Calculated properties

LiTa3N4 [Pnnm], (2 1 1)-oriented surface
functional: r²SCAN
surface energy per unit area: 2.26 J m⁻²

NaRh2NbO6 [R-3], spin polarization neglected
functional: r²SCAN
mass density: 5.93 g/cm^3
atomisation energy per atom: 5.32 eV atom⁻¹

Nb5Si3 [I4/mcm], reaction: uptake_H2
functional: the RPA on a reaction (on r²SCAN's orbitals)
RPA-calculated energy liberated on incorporation of H2: 0.03 eV per molecule

Fe2O3 [P-6m2]
functional: r²SCAN+U
largest atomic magnetic moment: 3.63 Bohr magnetons
Js: 0.00 T
energy advantage of parallel spin alignment over the best alternative arrangement: -354 meV per magnetic atom
experimental value: Fe2O3 (α, corundum, R-3c): ordered moment = 5 μB (for Fe); Fe2O3 (γ (maghemite)): saturation magnetisation = 0.503 T (0 K)

CsPbH3 [Pm-3m]
functional: r²SCAN+rVV10
mass density: 5.85 g/cm^3
E_hull (compound itself excluded from the hull): 171 meV per atom
atomisation energy per atom: 2.17 eV atom⁻¹
N(EF): 0.01 per eV per atom

GeV2O4 [Fd-3m]
functional: r²SCAN
total magnetic moment per atom: 0.00 μB/atom

LaYIrO5 [C2/m]
functional: r²SCAN
largest atomic magnetic moment: 0.37 Bohr magnetons
Js: 0.00 T
energy advantage of parallel spin alignment over the best alternative arrangement: -62 meV per magnetic atom

GaGeSb [Imma], start: HSE06
functional: G0W0@HSE06 with spin-orbit coupling
energy margin of the topological classification (G0W0): 0.65 eV
E_inv (G0W0, negative for inverted bands): -1.16 eV
lasting inversion energy from one-shot GW: -0.65 eV

SrAuSnF7 [P2/m]
functional: r²SCAN
E_form: -2.77 eV atom⁻¹

CsCuCoF6 [C2/c]
functional: r²SCAN+U
mean atomic volume: 15.3 Å³ per atom

BaFe2TiO6 [Cm]
functional: r²SCAN+U
Js: 0.37 T
energy advantage of parallel spin alignment over the best alternative arrangement: -201 meV per magnetic atom

Na3Mg3Hf7TaN14 [R3]
functional: r²SCAN
bulk elastic modulus: 190 GPa

Mg5V3O8 [Amm2]
functional: r²SCAN+U
shear modulus: 122 GPa
modulus of elasticity: 297 GPa

HfO(NO3)2 [R-3]
functional: r²SCAN+rVV10
E_form: -1.29 eV atom⁻¹

LaRhAl4Si2 [R-3m]
functional: r²SCAN
shear modulus: 51 GPa
modulus of elasticity: 130 GPa

BeAlBO4 [Pnma]
functional: HSE
calculated smallest direct gap: 8.04 eV